DFT results

1. amorphous InGaZnO4 of low density (5.24 g/cm³), O atom (of a hydroxyl; neighbours In at 2.12 Å (which has 6 O), In at 2.22 Å (5 O); H at 0.974 Å; 0.97 Å from the defect) at interstitial H (charge -1; as a hydroxyl; nearest metals In at 2.4 Å, In at 2.5 Å, Zn at 2.6 Å, Zn at 2.8 Å and Ga at 3.1 Å): HSE06 ΔSCF on r²SCAN geometries (remark: a learned potential made the glass; metals trap two of the electrons, and in HSE06 such forms are almost never as stable as charge +1; includes a lasting rearrangement of the glass; without the cell's charged background, about 0.2 eV higher per unit of positive charge) core-level O 1s binding-energy shift (relative to its element's mean in the defect-free film) 0.61 eV
2. gas-phase dissociative ionization e⁻ + InMe2Ph → InMePh⁺ + CH3 + 2 e⁻: PBE0-D3(BJ)//ωB97X-D3(BJ) (remark: not checked against measurements) thermochemical threshold energy at 0 K 8.39 eV
3. elementary step HCOOH* + Br* ⟶ HCOO* + HBr* on Br-precovered Mo(110) at 5.3 Br per nm², slab cell with a surface area of 1.12 nm²: rev-vdW-DF2 (remark: not checked against measurements; the layer rearranges into a higher form than its reference, and a lower one may exist) reaction energy (each species adsorbed separately) 0.95 eV
4. the reaction CH3C(C)C(C)CH* → CH2C(C)C(C)CH* + H* on Ru(10-11): harmonic transition-state theory on rev-vdW-DF2 (remark: this method missed its lab check on barriers) log10 of the forward rate constant in s⁻¹ (200 °C) 8.2, log10 of the forward rate constant in s⁻¹ (300 °C) 8.9, log10 of the forward rate constant in s⁻¹ (400 °C) 9.4, log10 of the backward rate constant in s⁻¹ (300 °C, per site at unit coverages) 6.2
5. amorphous indium-gallium oxide (3:1 In:Ga), In atom (bonded to 4 O; 3.46 Å from the defect) at an O vacancy (charge +2; the missing O was bonded to 2 In and 1 Ga; nearest metals In at 2.1 Å, Ga at 2.4 Å, In at 2.8 Å, In at 3.1 Å and In at 3.5 Å): r2SCAN (remark: such values missed their lab check, which had only other elements; a learned potential made the glass; includes a lasting rearrangement of the glass) quadrupole coupling C_Q of ¹¹⁵In -185 MHz, field-gradient asymmetry η 0.72
6. amorphous HfO₂ surface with an OH density of 6.7 nm⁻², reaction [I]* + HfCl4 → Cl* + [I]HfCl3* at a full inhibitor layer of iodoethane (bound by EtI → C2H5* + I*; 1.7 per nm²), less one molecule per cell,, in-plane cell area 1.19 nm²: optB88-vdW//r²SCAN+rVV10 (remark: not checked against measurements; in the adsorbed product the ligand only bridges to the surface; one patch of a glass that a learned potential made) reaction energy (from the separated reactants to the adsorbed products) -1.73 eV
7. gaseous NiS⁺, quartet, cation of: nickel monosulfide: B2GP-PLYP-D3(BJ)//ωB97X-D3(BJ) (remark: the doublet is spin-contaminated, so the true gap may differ much) electronic energy of the doublet relative to the quartet 0.19 eV
8. amorphous SiO₂ surface with an OH density of 4.1 nm⁻², Mo(CO)6 adsorbed on a full inhibitor layer of methanesulfonic acid (bound by MeSO3H + OH* → CH3SO3* + H2O; 3.4 per nm²), in-plane cell area 1.45 nm²: r²SCAN+rVV10 (remark: one patch of a glass that a learned potential made; the slab has a lower form) shortest distance from the molecule's O to the surface's Si 3.16 Å, height of the precursor's Mo above the undisturbed layer's top heavy atom 1.0 Å, net Bader charge of the adsorbed molecule -0.01 e
9. substitutional H on an O site in amorphous indium zinc oxide (In/Zn = 5/1), averaged over 4 sites surrounded by 3 In: HSE06 (remark: a learned potential made the glass; not checked against measurements) reaction energy per H of filling the vacancy from H2 gas (negative if favourable) (charge 0 when empty and +1 when filled, Fermi level at the conduction band minimum) -0.59 eV
10. elemental silicon, Cᵢ–Ge_{Si} complex, charge +1, spin 1/2, about Cs symmetry, nucleus: Si with 4 Si at 2.34 to 2.36 Å, 3.28 Å from the atom with the most spin, mean of 2 alike: HSE06 (remark: sensitive to the k-mesh) net spin on the atom (in its Voronoi cell) 0.036 electrons, net s spin on the atom (in its PAW sphere) 0.003 electrons, net p spin on the atom (in its PAW sphere) 0.014 electrons, net d spin on the atom (in its PAW sphere) 0.001 electrons
11. polar orthorhombic (Pca21) Hf0.75Zr0.25O2 with Sr on 3.12% of the cation sites and compensating vacancies on 1.56% of the O sites, stress-free, one quasi-random Hf23Zr8SrO63 cell: r²SCAN+rVV10 mean static permittivity (at fixed strain) 22.0, static permittivity along the long axis a (at fixed strain) 19.6, static permittivity along b (at fixed strain) 23.1, static permittivity along the polar axis c (at fixed strain) 23.3
12. the gas-phase dissociation OsOF3⁺ → OsF3 + O⁺: ωB97M-V//ωB97X-D3(BJ) (remark: not checked against measurements) dissociation energy at 0 K 8.24 eV
13. reaction TiCpCl3(g) + 12 Al(CH3)2Cl(g) + 5 H2(g) → Al3Ti(s) + 6 Al(CH3)Cl2(g) + 3 AlCl(g) + 23 CH3(g): ωB97M(2) with measured sublimation enthalpies and rev-vdW-DF2's formation energy of the solid (remark: the same calculation in ωB97M-V missed its lab check) reaction enthalpy at 298 K 42.97 eV
14. Σ59 [11-2](7-13) STGB in FCC Au: RPBE (remark: the same calculation in r2SCAN missed its lab check; a lower structure may exist) grain boundary energy 0.362 J/m²
15. moly disilicide (I4/mmm), vacancy-assisted Sn migration, Si-site substitutional–vacancy pair, vacancy also on the Si site: optB86b-vdW on r²SCAN geometries (remark: not checked against measurements; may not be converged with the cell's size) solute-vacancy binding energy (positive if they attract) 0.50 eV
16. wurtzite GaN co-doped with Mg (16.7% of cation sites) and Ta (8.33% of cation sites), cell and ions relaxed to zero stress, single Ga₃₆Mg₈Ta₄N₄₈ SQS cell: HSE06 (remark: the same calculation in r2SCAN+rVV10 missed its lab check) optical permittivity perpendicular to c 5.16, optical permittivity along c 5.30